{"formula": "AlEt3 adsorbed on GaN(0001), with NH2 on three in four of the top Ga atoms and NH3 on the rest", "case": "molecular adsorption, coverage 0.95 nm⁻²", "xc": "rev-vdW-DF2//r2SCAN+rVV10", "remark": "not checked against measurements; the slab has an unscreened polarization field; counts from the monomer, though the vapour can be largely dimers", "E_ads (negative for stable adsorption) [eV]": -0.95}
{"formula": "β-Si₃N₄(0001) with respective NH₂ and NH surface densities of 6.0 and 6.0 nm⁻²", "case": "reaction N-H* + Si3H8 → N-SiH2(SiH3)* + SiH4 (first ligand exchange), periodic cell with a 1.50 nm² cross section", "xc": "rev-vdW-DF2//r2SCAN+rVV10", "remark": "r2SCAN+rVV10 missed its lab check on barriers; a higher saddle may lie on the way; the saddle covers only part of the step", "activation energy from the adsorbed state [eV]": 1.15, "TS energy relative to isolated reactants [eV]": 0.72, "back-reaction barrier from the surface-bound products [eV]": 1.53, "overall activation energy (maximum energy increase from any state to any later state, including desorption) [eV]": 1.15}
{"formula": "gaseous Sn(OEt)4⁻", "case": "doublet, anion of: tetraethoxotin", "xc": "ωB97X-D3(BJ)", "shortest center-to-ligand Sn-O distance [Å]": 2.014, "longest center-to-ligand Sn–O distance [Å]": 2.086, "minimum bond angle θ(O–Sn–O) [°]": 91, "maximum bond angle θ(O-Sn-O) [°]": 173}
{"formula": "amorphous In-Zn oxide (In:Zn = 2:1)", "case": "O atom (bonded to 4 In; 3.46 Å from the defect) at interstitial H (charge +1; as a hydroxyl; nearest metals In at 2.6 Å, In at 2.6 Å, In at 2.7 Å, Zn at 2.8 Å and Zn at 2.9 Å)", "xc": "HSE06 on r2SCAN geometries", "remark": "such values missed their lab check; a learned potential made the glass", "C_Q(¹⁷O) [MHz]": 3.71}